tetragonal BaO2 (100) surface (I4/mmm), film 15.1 angstroms in thickness / DFT (LDA) / surface energy σ 1.32 J/m²
monoclinic magnesium cadmium zinc selenide (MgCdZn2Se4) (Cm), (010) face, film 6.2 angstroms in thickness / DFT (LDA) (remark: doubtful: it includes the strain energy of another functional's geometry) / surface energy σ 0.52 J/m²
trigonal intermetallic FeCo3Ni8 (10-10) surface (P-31m), film 3.7 angstroms in thickness / DFT-HSE06 (remark: doubtful: it includes the strain energy of another functional's geometry) / surface energy σ 1.72 J/m²
tetragonal intermetallic WPd3Cu2 (110) surface (P4/mmm), film 3.9 angstroms in thickness / DFT-PBEsol / surface energy σ 2.15 J/m²
tetragonal niobium silicide (Nb2Si) (I4/mcm), (101) face, film 5.9 angstroms in thickness / DFT-HSE06 (remark: doubtful: it includes the strain energy of another functional's geometry) / surface energy σ 2.60 J/m²
tetragonal intermetallic BaRh2Zn2 (100) surface (I4/mmm), film 6.7 angstroms in thickness / HISS (remark: doubtful: it includes the strain energy of another functional's geometry) / surface energy σ 1.10 J/m²
monoclinic intermetallic Ba2Mg2Ga (001) surface (C2/c), film 11.2 angstroms in thickness / r2SCAN+D3(BJ) (remark: doubtful: it includes the strain energy of another functional's geometry) / surface energy σ 0.64 J/m²
tetragonal strontium lanthanum germanide (SrLaGe4) (I-4m2), (100) face, film 6.7 angstroms in thickness / DFT-HSE06 (remark: doubtful: it includes the strain energy of another functional's geometry) / surface energy σ 0.79 J/m²
orthorhombic intermetallic BaCa2Sn (001) surface (Cmcm), film 13.5 angstroms in thickness / rev-vdW-DF2 (remark: doubtful: it includes the strain energy of another functional's geometry) / surface energy σ 0.65 J/m²
monoclinic lanthanum aluminum oxide (LaAl3O6) (C2/c), (001) face, film 10.9 angstroms in thickness / r2SCAN+D3(BJ)-ATM / surface energy σ 1.85 J/m²
Ru3B (Cmcm), (110) surface, 13.3 Å film / N12 (remark: doubtful: it includes the strain energy of another functional's geometry) / surface energy σ 3.70 J/m²
YbVO4 (I41/amd), (100) surface, 10.5 Å film / SOGGA (remark: doubtful: it includes the strain energy of another functional's geometry) / surface energy σ 0.61 J/m²
SrTa2O6 (P-31m), (11-20) surface, 5.3 Å film / DFT-HSE06 / surface energy σ 0.74 J/m²
monoclinic strontium hafnium lead oxide (Sr2HfPbO6) (P21/c), (010) face, film 5.9 angstroms in thickness / vdW-DF-C09 (remark: doubtful: it includes the strain energy of another functional's geometry) / surface energy σ 1.35 J/m²
monoclinic intermetallic In5Sn6 (110) surface (C2/m), film 5.4 angstroms in thickness / DFT-PBEsol / surface energy σ 0.39 J/m²
tetragonal intermetallic IrNi4Zn5 (110) surface (P4/mmm), film 8.3 angstroms in thickness / DFT (LDA) (remark: doubtful: it includes the strain energy of another functional's geometry) / surface energy σ 2.42 J/m²